DFT results

the reaction MoO2I2(g) + 2/9 (CH3)3CNH2(g) → Mo(s) + 8/9 CO2(g) + 1/9 N2(g) + 2/9 H2O(g) + 2 HI(g) by optB88-vdW//rev-vdW-DF2 (remark: this method missed its lab check, putting depositions too far uphill) => electronic reaction energy ΔEr 2.17 eV, Gibbs free energy of reaction at 200 °C and 1 bar partial pressure of each gas 0.72 eV, Gibbs free energy of reaction at 300 °C and 1 bar partial pressure of each gas 0.46 eV, Gibbs free energy of reaction at 400 °C and 1 bar partial pressure of each gas 0.21 eV
reaction Rh(C2H4)2(acac)(g) → Rh(s) + 2 C2H4(g) + 3/2 C2H2(g) + 2 CO(g) + 2 H2(g), acac: acetylacetonate by rev-vdW-DF2 (remark: this method missed its lab check, putting depositions too far uphill) => electronic reaction energy ΔEr 6.88 eV, Gibbs free energy of reaction at 200 °C and 1 bar partial pressure of each gas 1.45 eV, Gibbs free energy of reaction at 300 °C and 1 bar partial pressure of each gas 0.49 eV, Gibbs free energy of reaction at 400 °C and 1 bar partial pressure of each gas -0.47 eV
the reaction Ru(cymene)(chd)(g) + 5 HCHO(g) → Ru(s) + 8 C2H2(g) + 5 CO(g) + 8 H2(g), chd: 1,3-cyclohexadiene, cymene: p-cymene by rev-vdW-DF2 (remark: this method missed its lab check, putting depositions too far uphill) => electronic reaction energy ΔEr 22.23 eV, Gibbs free energy of reaction at 200 °C and 1 bar partial pressure of each gas 9.36 eV, Gibbs free energy of reaction at 300 °C and 1 bar partial pressure of each gas 7.15 eV, Gibbs free energy of reaction at 400 °C and 1 bar partial pressure of each gas 4.91 eV
the reaction Ir(EtCp)(CO)2(g) → Ir(s) + 19/20 cyclo[C(CHCH3)CHCHCHCH](g) + 2 CO(g) + 7/20 CH4(g) by rev-vdW-DF2 (remark: this method missed its lab check, putting depositions too far uphill) => electronic reaction energy ΔEr 1.96 eV, Gibbs free energy of reaction at 200 °C and 1 bar partial pressure of each gas 0.11 eV, Gibbs free energy of reaction at 300 °C and 1 bar partial pressure of each gas -0.24 eV, Gibbs free energy of reaction at 400 °C and 1 bar partial pressure of each gas -0.58 eV
reaction Nb(CH3)3Cl2(g) + 19/2 SiHCl3(g) → NbSi2(s) + 3 SiCl3CH3(g) + 9/2 SiCl4(g) + 3 H2(g) + 7/2 HCl(g) by r2SCAN+rVV10//rev-vdW-DF2 (remark: this method missed its lab check, putting depositions too far uphill) => electronic reaction energy ΔEr -1.50 eV, Gibbs free energy of reaction at 200 °C and 1 bar partial pressure of each gas -2.85 eV, Gibbs free energy of reaction at 300 °C and 1 bar partial pressure of each gas -3.11 eV, Gibbs free energy of reaction at 400 °C and 1 bar partial pressure of each gas -3.37 eV
TiF4(g) + 8 SiHCl3(g) → TiSi2(s) + 4 SiCl4(g) + 2 SiF2(g) + 8 HCl(g) by optB88-vdW//rev-vdW-DF2 (remark: this method missed its lab check, putting depositions too far uphill) => electronic reaction energy ΔEr 8.84 eV, Gibbs free energy of reaction at 200 °C and 1 bar partial pressure of each gas 5.72 eV, Gibbs free energy of reaction at 300 °C and 1 bar partial pressure of each gas 5.11 eV, Gibbs free energy of reaction at 400 °C and 1 bar partial pressure of each gas 4.51 eV
Mo(CO)6(g) + 2 SiH3CH3(g) → MoSi2(s) + 6 CO(g) + 2 H2(g) + 2 CH4(g) by RPBE//rev-vdW-DF2 (remark: this method missed its lab check, putting depositions too far uphill) => electronic reaction energy ΔEr 2.50 eV, Gibbs free energy of reaction at 200 °C and 1 bar partial pressure of each gas -2.05 eV, Gibbs free energy of reaction at 300 °C and 1 bar partial pressure of each gas -2.94 eV, Gibbs free energy of reaction at 400 °C and 1 bar partial pressure of each gas -3.81 eV
deposition of solid Ta from gaseous TaF5 and Al(CH3)3 by TaF5 + 5 Al(CH3)3 → Ta + 5 Al(CH3)2F + 5 CH3, with all other species gaseous by r2SCAN+rVV10//rev-vdW-DF2 (remark: this method missed its lab check, putting depositions too far uphill) => electronic reaction energy ΔEr 6.49 eV, Gibbs free energy of reaction at 200 °C and 1 bar partial pressure of each gas 3.31 eV, Gibbs free energy of reaction at 300 °C and 1 bar partial pressure of each gas 2.73 eV, Gibbs free energy of reaction at 400 °C and 1 bar partial pressure of each gas 2.15 eV
the reaction Al(CH3CH(CH2)CH3)3(g) + CoH(PF3)4(g) → CoAl(s) + 3 CH3C(CH2)CH3(g) + 4 PF3(g) + 2 H2(g) by rev-vdW-DF2 (remark: this method missed its lab check, putting depositions too far uphill) => electronic reaction energy ΔEr 2.96 eV, Gibbs free energy of reaction at 200 °C and 1 bar partial pressure of each gas -2.79 eV, Gibbs free energy of reaction at 300 °C and 1 bar partial pressure of each gas -3.84 eV, Gibbs free energy of reaction at 400 °C and 1 bar partial pressure of each gas -4.88 eV
the reaction 3 Mo(N(CH3)2)4(g) + SiCl4(g) → Mo3Si(s) + 12 CH3NCH2(g) + 4 H2(g) + 4 HCl(g) by RPBE//rev-vdW-DF2 (remark: this method missed its lab check, putting depositions too far uphill) => electronic reaction energy ΔEr 8.53 eV, Gibbs free energy of reaction at 200 °C and 1 bar partial pressure of each gas -4.79 eV, Gibbs free energy of reaction at 300 °C and 1 bar partial pressure of each gas -7.14 eV, Gibbs free energy of reaction at 400 °C and 1 bar partial pressure of each gas -9.51 eV
reaction TiSi2(s) + SiH3N(CH3)2(g) → 2 SiC(s) + TiN(s) + Si(s) + 9/2 H2(g) by rev-vdW-DF2 (remark: not checked against measurements) => electronic reaction energy ΔEr -2.28 eV, Gibbs free energy of reaction at 200 °C and 1 bar partial pressure of each gas -4.56 eV, Gibbs free energy of reaction at 300 °C and 1 bar partial pressure of each gas -4.89 eV, Gibbs free energy of reaction at 400 °C and 1 bar partial pressure of each gas -5.23 eV
reaction Cu(hfac)2(g) + 2 Al(CH3CH(CH2)CH3)3(g) → CuAl2(s) + 3/2 CF3CHCHC(CF3)O(g) + 6 CH3C(CH2)CH3(g) + HCHO(g) + 3/2 CO(g) + 3 HF(g), hfac: hexafluoroacetylacetonate by optB88-vdW//rev-vdW-DF2 (remark: this method missed its lab check, putting depositions too far uphill) => electronic reaction energy ΔEr 4.29 eV, Gibbs free energy of reaction at 200 °C and 1 bar partial pressure of each gas -4.21 eV, Gibbs free energy of reaction at 300 °C and 1 bar partial pressure of each gas -5.83 eV, Gibbs free energy of reaction at 400 °C and 1 bar partial pressure of each gas -7.45 eV
net reaction W(CO)6(g) + Si2H6(g) = WSi2(s) + 6CO(g) + 3H2(g) by optB88-vdW//rev-vdW-DF2 (remark: this method missed its lab check, putting depositions too far uphill) => electronic reaction energy ΔEr 3.90 eV, Gibbs free energy of reaction at 200 °C and 1 bar partial pressure of each gas -0.82 eV, Gibbs free energy of reaction at 300 °C and 1 bar partial pressure of each gas -1.71 eV, Gibbs free energy of reaction at 400 °C and 1 bar partial pressure of each gas -2.59 eV
reaction 21/13 Al3Ta(s) + Al(C2H5)3(g) → 19/13 Al4C3(s) + 21/13 TaC(s) + 15/2 H2(g) by optB88-vdW//rev-vdW-DF2 (remark: this method missed its lab check, putting depositions too far uphill) => electronic reaction energy ΔEr -1.00 eV, Gibbs free energy of reaction at 200 °C and 1 bar partial pressure of each gas -5.69 eV, Gibbs free energy of reaction at 300 °C and 1 bar partial pressure of each gas -6.34 eV, Gibbs free energy of reaction at 400 °C and 1 bar partial pressure of each gas -7.01 eV
reaction CoSi(s) + SiH4(g) → CoSi2(s) + 2 H2(g) by rev-vdW-DF2 (remark: not checked against measurements) => electronic reaction energy ΔEr -0.40 eV, Gibbs free energy of reaction at 200 °C and 1 bar partial pressure of each gas -0.92 eV, Gibbs free energy of reaction at 300 °C and 1 bar partial pressure of each gas -1.02 eV, Gibbs free energy of reaction at 400 °C and 1 bar partial pressure of each gas -1.12 eV
the reaction 7/2 IrSi(s) + Ir(acac)(CO)2(g) → 3/2 Ir3Si(s) + 2 SiO2(s) + 21/4 C(s) + 7/4 CH4(g), acac: acetylacetonate by optB88-vdW//rev-vdW-DF2 (remark: this method missed its lab check, putting depositions too far uphill) => electronic reaction energy ΔEr -10.16 eV, Gibbs free energy of reaction at 200 °C and 1 bar partial pressure of each gas -9.80 eV, Gibbs free energy of reaction at 300 °C and 1 bar partial pressure of each gas -9.72 eV, Gibbs free energy of reaction at 400 °C and 1 bar partial pressure of each gas -9.62 eV